* Sc2GaN3(010) slab in Immm, t_film = 4.5 Å: PBEsol average nearest-neighbor distance 2.119 Å, vertical distance between the film's topmost and bottommost nuclei 2.532 Å, minimum atomic pair distance r_min 2.087 Å
* AlCu(11-20) slab in R-3m, t_film = 6.9 Å: PBEsol average nearest-neighbor distance 2.530 Å, vertical distance between the film's topmost and bottommost nuclei 5.637 Å, minimum atomic pair distance r_min 2.454 Å
* In2Si2O7(110) slab in C2/m, t_film = 15.6 Å: PBEsol average nearest-neighbor distance 1.726 Å, vertical distance between the film's topmost and bottommost nuclei 14.73 Å, minimum atomic pair distance r_min 1.618 Å
* Ga2SiTe in P3m1, (11-20) surface, 8.3 Å film: PBE average nearest-neighbor distance 2.502 Å, vertical distance between the film's topmost and bottommost nuclei 6.975 Å, minimum atomic pair distance r_min 2.396 Å
* GaAl2SbAs2 in P3m1, (11-20) surface, 6.3 Å film: PBE average nearest-neighbor distance 2.513 Å, vertical distance between the film's topmost and bottommost nuclei 5.009 Å, minimum atomic pair distance r_min 2.462 Å
* InGaPAs in R3m, (11-20) surface, 6.1 Å film: LDA average nearest-neighbor distance 2.413 Å, vertical distance between the film's topmost and bottommost nuclei 4.784 Å, minimum atomic pair distance r_min 2.330 Å
* InSc2N3(11-20) slab in P3m1, t_film = 5.2 Å: LDA average nearest-neighbor distance 2.018 Å, vertical distance between the film's topmost and bottommost nuclei 3.506 Å, minimum atomic pair distance r_min 1.966 Å
* B1 YN(001) slab, t_film = 12.3 Å: PBE average nearest-neighbor distance 2.371 Å, vertical distance between the film's topmost and bottommost nuclei 9.667 Å, minimum atomic pair distance r_min 2.342 Å
* RhPtO4 in Cmmm, (010) surface, 9.6 Å film: PBEsol average nearest-neighbor distance 1.956 Å, vertical distance between the film's topmost and bottommost nuclei 8.849 Å, minimum atomic pair distance r_min 1.903 Å
* GaB2N3 in Imm2, (100) surface, 6.8 Å film: r²SCAN average nearest-neighbor distance 1.583 Å, vertical distance between the film's topmost and bottommost nuclei 5.612 Å, minimum atomic pair distance r_min 1.456 Å
* O3-NaCoO2(11-20) slab in R-3m, t_film = 4.3 Å: PBEsol average nearest-neighbor distance 1.954 Å, vertical distance between the film's topmost and bottommost nuclei 3.544 Å, minimum atomic pair distance r_min 1.787 Å
* CuAl4(001) slab in Immm, t_film = 7.0 Å: PBEsol average nearest-neighbor distance 2.692 Å, vertical distance between the film's topmost and bottommost nuclei 5.428 Å, minimum atomic pair distance r_min 2.659 Å
* tetragonal SnP(110) slab, t_film = 13.5 Å: PBEsol average nearest-neighbor distance 2.620 Å, vertical distance between the film's topmost and bottommost nuclei 10.87 Å, minimum atomic pair distance r_min 2.608 Å
* rock salt BaSe(110) slab in Fm-3m, t_film = 13.9 Å: r²SCAN average nearest-neighbor distance 3.214 Å, vertical distance between the film's topmost and bottommost nuclei 11.56 Å, minimum atomic pair distance r_min 3.172 Å
* HfSSe in Cm, 2D form, layer count 2: r2SCAN+D3(BJ) average nearest-neighbor distance 2.573 Å, out-of-plane distance between the outermost atoms 9.330 Å, avg. interlayer spacing 6.102 Å
* SnSeS(110) slab in Imma, t_film = 13.3 Å: PBEsol average nearest-neighbor distance 2.577 Å, vertical distance between the film's topmost and bottommost nuclei 11.39 Å, minimum atomic pair distance r_min 2.476 Å
* chalcopyrite CuInSe2(110) slab, t_film = 8.2 Å: PBEsol average nearest-neighbor distance 2.400 Å, vertical distance between the film's topmost and bottommost nuclei 6.661 Å, minimum atomic pair distance r_min 2.305 Å
* orthorhombic PtGe(100) slab, t_film = 8.7 Å: PBE average nearest-neighbor distance 2.502 Å, vertical distance between the film's topmost and bottommost nuclei 7.883 Å, minimum atomic pair distance r_min 2.468 Å
* CoAl(11-20) slab in P-6m2, t_film = 6.8 Å: PBEsol average nearest-neighbor distance 2.377 Å, vertical distance between the film's topmost and bottommost nuclei 5.630 Å, minimum atomic pair distance r_min 2.363 Å
* half-Heusler TiPtGe in F-43m, (110) surface, 6.4 Å film: PBE average nearest-neighbor distance 2.542 Å, vertical distance between the film's topmost and bottommost nuclei 4.404 Å, minimum atomic pair distance r_min 2.503 Å
* rock salt NbC(001) slab in Fm-3m, t_film = 6.7 Å: PBEsol average nearest-neighbor distance 2.151 Å, vertical distance between the film's topmost and bottommost nuclei 4.582 Å, minimum atomic pair distance r_min 2.073 Å
* osbornite (TiN), (001)-oriented surface, t_film = 6.4 Å: PBE average nearest-neighbor distance 2.061 Å, vertical distance between the film's topmost and bottommost nuclei 4.392 Å, minimum atomic pair distance r_min 1.992 Å
* HfTiGe2Si2(100) slab in C2, t_film = 8.8 Å: PBE average nearest-neighbor distance 2.607 Å, vertical distance between the film's topmost and bottommost nuclei 6.767 Å, minimum atomic pair distance r_min 2.573 Å
* ordered Cd0.5Zn0.5S(11-20) slab in R3m, t_film = 3.9 Å: PBEsol average nearest-neighbor distance 2.295 Å, vertical distance between the film's topmost and bottommost nuclei 2.535 Å, minimum atomic pair distance r_min 2.239 Å
* Mn(001) slab in P4132, t_film = 4.4 Å: LDA (remark: doubtful) average nearest-neighbor distance 2.172 Å, vertical distance between the film's topmost and bottommost nuclei 3.604 Å, minimum atomic pair distance r_min 2.095 Å
* ZrTiGeSi3 in C2, (100) surface, 4.3 Å film: LDA average nearest-neighbor distance 2.480 Å, vertical distance between the film's topmost and bottommost nuclei 2.392 Å, minimum atomic pair distance r_min 2.391 Å
* NbRu2Al(110) slab in Fm-3m, t_film = 4.3 Å: PBEsol average nearest-neighbor distance 2.515 Å, vertical distance between the film's topmost and bottommost nuclei 2.285 Å, minimum atomic pair distance r_min 2.479 Å
* NbWTe4 in Cm, 2D form, 1L: PBE+D3(BJ) average nearest-neighbor distance 2.743 Å, out-of-plane distance between the outermost atoms 3.861 Å, unit-cell parameter a 3.548 Å, lattice parameter b 6.151 Å
* ordered Ta0.5Nb0.5Al3(010) slab in C2/m, t_film = 7.7 Å: PBEsol average nearest-neighbor distance 2.690 Å, vertical distance between the film's topmost and bottommost nuclei 5.793 Å, minimum atomic pair distance r_min 2.658 Å
* InAlS3 in P63/mmc, (10-10) surface, 6.8 Å film: LDA average nearest-neighbor distance 2.361 Å, vertical distance between the film's topmost and bottommost nuclei 5.539 Å, minimum atomic pair distance r_min 2.223 Å
* NbWCN(010) slab in Cm, t_film = 4.4 Å: LDA average nearest-neighbor distance 2.053 Å, vertical distance between the film's topmost and bottommost nuclei 2.837 Å, minimum atomic pair distance r_min 1.974 Å
* Ag2LiCl2Br in P3m1, (11-20) surface, 5.8 Å film: PBEsol average nearest-neighbor distance 2.457 Å, vertical distance between the film's topmost and bottommost nuclei 5.567 Å, minimum atomic pair distance r_min 2.331 Å